Simulation summary

PET-OMat-S+D3(BJ) (machine-learned potential) gives InGaSTe (P3m1) a volume per atom of 27.6 Å³ per atom. LDA gives orthorhombic TaZrAl (Cmme, orthorhombic) a density of states within about 0.2 eV of the Fermi energy of 1.034 states/eV per atom. GGA-PBEsol predicts that tetragonal Ru2ZrN3 (P4/mmm, tetragonal) has a density of states within about 0.4 eV of the Fermi energy of 0.905 states/eV per atom, a spin polarisation near the Fermi level of -3.99 % and a maximum local spin moment of 0.390 μ_B. SOGGA predicts that tetragonal Zn2NiAg (P4/mmm, tetragonal) (at the lattice parameters of RhNiZn2) has a density of states within about 0.2 eV of the Fermi energy of 0.405 states/eV per atom, an average electron speed at the Fermi level of 7.430 10⁵ m/s and a maximum local spin moment of 0.000 μ_B. LDA (VWN) predicts that Sr2Ca2P2S (I4/mmm) has a calculated min. direct gap of 0.817 eV. GGA-PBEsol predicts that tetragonal In6Zr3HfMg2 (I4mm, tetragonal) (at p = 3 GPa) has a volume per atom of 20.7 Å³ per atom. r²SCAN predicts that monoclinic SnCu2Na2Te4 (C2/m, monoclinic) has a volumetric mass density of 5.510 g/cc, an average nearest-neighbor distance of 2.797 angstrom, a lattice parameter a of 15.98 angstrom, a b of 4.144 angstrom, a lattice parameter c of 8.120 angstrom and a β (conventional cell) of 116.0 °. SCAN0 gives cubic Na3TeF (Pm-3m, cubic) (+2.4% [111] uniaxial strain) a calculated electronic band gap of 4.22 eV. BEEF-vdW predicts that tetragonal CdSiP2 (I-42d, tetragonal) has a volume per atom of 21.8 Å³ per atom. PBEsol+D3 gives trigonal Mg3HgSe3Te (P3m1, trigonal) (-1.2% isotropic strain within the (11-20) plane) an energy relative to the unstrained structure of 1.582 meV atom⁻¹ and an avg. in-plane stress (+ = tension) of -0.595 GPa. PET-OMAD-S+D3(BJ) (machine-learned potential) predicts that orthorhombic N3Cl (Cmc21, orthorhombic) (remark: doubtful: it relaxed to a cell whose proportions differ from the given one's by over 8%) has a lowest zone-centre optic mode frequency (negative when imaginary) of 64.19 cm^-1. r²SCAN gives hexagonal TiSTe (P-6m2, hexagonal) (at p = 4.5 GPa) a net magnetization of 0.03 μB per atom.